| formula | space group | method | result |
|---|---|---|---|
| tantalum tungsten germanide TaW2Ge | P4/nmm, #129 | r2SCAN meta-GGA | D_calc 15.96 g/cm^3; atomization energy per atom 6.99 eV/atom; electronic density of states at the Fermi level N(E_F) 0.328 per eV per atom |
| BaGeAs2 | I-42d | r2SCAN meta-GGA | D_calc 5.24 g/cm^3; formation energy ΔE_cp relative to the most competing phases 42 meV per atom; atomization energy per atom 3.63 eV/atom |
| Zr6RhGa2 | P-62m | r2SCAN meta-GGA | D_calc 7.16 g/cm^3; formation energy ΔE_cp relative to the most competing phases 12 meV per atom; atomization energy per atom 5.57 eV/atom; electronic density of states at the Fermi level N(E_F) 1.12 per eV per atom |
| Mo1 N5 Si2 Ta1 | P3m1, #156 | r2SCAN meta-GGA | D_calc 6.93 g/cm^3; formation energy ΔE_cp relative to the most competing phases 66 meV per atom; atomization energy per atom 6.30 eV/atom; electronic density of states at the Fermi level N(E_F) 0.05 per eV per atom |